We ran rev-vdW-DF2//r2SCAN+rVV10 on the reaction [C2H6N]* + Ru(dmbd)(CO)3 → [C2H6N]Ru(dmbd)(CO)2* + CO (Ru(dmbd)(CO)3 = tricarbonyl(2,3-dimethylbutadiene)ruthenium) at a full inhibitor layer of bis(dimethylamino)dimethylsilane (bound by SiMe2(NMe2)2 → SiC4H12N* + C2H6N*; 1.1 per nm²), less one molecule per cell, on pristine TiN(100) (1.78 nm² cell) (remark: not checked against measurements; a lower path may exist; from a constrained structure, not a true saddle) and found that its transition-state energy (relative to the separated reactants) is 1.68 eV and its activation barrier (from the adsorbed state) is 2.86 eV. When polar orthorhombic (Pca21) HfO2 with Fe on 6.25% of the cation sites and compensating vacancies on 1.56% of the O sites (stress-free, one quasi-random Hf30Fe2O63 cell) is calculated with DFT-LDA, the mean static permittivity (at fixed strain) is 22.7, the static permittivity along the long axis a (at fixed strain) is 19.7, the static permittivity along b (at fixed strain) is 24.0 and the static permittivity along the polar axis c (at fixed strain) is 24.2. We ran LAK on r2SCAN geometries on an In atom (bonded to 5 O; 3.90 Å from the defect) at interstitial H (charge +1; as a hydroxyl; nearest metals Zn at 2.5 Å, In at 2.8 Å, In at 2.8 Å, Ga at 3.0 Å and In at 3.1 Å) in a-InGaZnO₄ cooled at a rate of 270 × 10¹² K/s (remark: such values missed their lab check, which had only other elements; a learned potential made the glass) and found that its quadrupole coupling C_Q of ¹¹⁵In is -215 MHz. When gaseous GeCl (name: chlorogermylidyne radical) is calculated with ωB97M-V//ωB97X-D3(BJ), the change in the cation's energy on relaxing from the neutral's geometry is -0.12 eV and the change in the anion's energy on relaxing from the neutral's geometry is -0.17 eV. We ran r2SCAN+rVV10 on Ruddlesden-Popper Sr2TiO4 ((001) film at +3% biaxial strain, space group Fmm2, the ideal Ruddlesden-Popper cell's axes a ≤ b) (remark: not checked against measurements; functionals give different space groups; the cell is polar, so this may be a frozen ferroelectric's response) and found that its ionic polarization from formal charges is 13.2 μC/cm². When the gas-phase ion-pair formation e⁻ + HfCl3(OSiH3) → HfCl2(OSiH3)⁺ + Cl⁻ + e⁻ is calculated with B2GP-PLYP-D3(BJ)//ωB97X-D3(BJ) (remark: not checked against measurements), the thermochemical threshold energy at 0 K is 9.05 eV. When gaseous TiBr3⁻ (triplet, anion of: titanium tribromide) is calculated with PBE0-D3(BJ)//ωB97X-D3(BJ) (remark: the singlet is spin-contaminated, so the true gap is probably about twice this), the electronic energy of the singlet relative to the triplet is 0.33 eV. We ran ωB97M-V//ωB97X-D3(BJ) on the ligand redistribution RhCl₃(g) + BH₃(g) → RhHCl₂(g) + BH₂Cl(g) (remark: not checked against measurements; a ground state's spin is unsure; part of the path wasn't followed, so the barrier may be higher) and found that its transition-state enthalpy at 298 K (relative to the separated reactants, singlet path, step 2 of 2) is -128.4 kJ/mol. We ran HISS on interstitial H near the a-HfO₂/a-SiO₂ interface (0.8 Å into the amorphous SiO2 from interface 1, bonded to 1 O at charge +1, bonded to 1 Hf at charge -1) (remark: one site in one model; includes a wider rearrangement of the stack; not converged with the cell's size; the same calculation in HSE06 missed its lab check) and found that its transition level above valence band of amorphous HfO2 (+1/-1) is 4.27 eV. When Ba1 Mg2 Si2 (I4/mmm) (r2SCAN structure) is calculated with r2SCAN + Boltzmann transport with a constant mean free path (remark: this method missed its lab check; the bands' parts of the mean Hall coefficient nearly cancel, so unequal scattering could change even its sign), the apparent carrier density from the size of the mean Hall coefficient at 295 K is 0.710 ×10²² cm⁻³ and the Hall mobility at 295 K per nm of mean free path is 1.36 cm²/(V s). When antipolar orthorhombic (Pbca) Hf0.5Zr0.5O2 with Co on 9.38% of the cation sites and compensating vacancies on 4.69% of the O sites (stress-free, one quasi-random Zr15Hf14Co3O61 cell) is calculated with DFT-LDA (remark: not checked against measurements), the shortest edge of the pseudocubic cell is 4.979 Å, the middle edge of the pseudocubic cell is 5.050 Å and the longest edge of the pseudocubic cell is 5.133 Å. We ran r2SCAN (VASP) on selenium replacing ruthenium at the intrinsic stacking fault on the (111) plane in ruthenium (Fm3̄m) (relative to its site in the bulk) (remark: not checked against measurements; the reference site may not be converged) and found that its site energy (1.1 Å from the fault's middle, in hexagonal stacking) is 0.675 eV, its site energy (3.2 Å from the fault's middle, in cubic stacking) is 0.236 eV, its site energy (5.4 Å from the fault's middle, in cubic stacking) is -0.014 eV and its site energy (9.8 Å from the fault's middle, in cubic stacking) is -0.043 eV.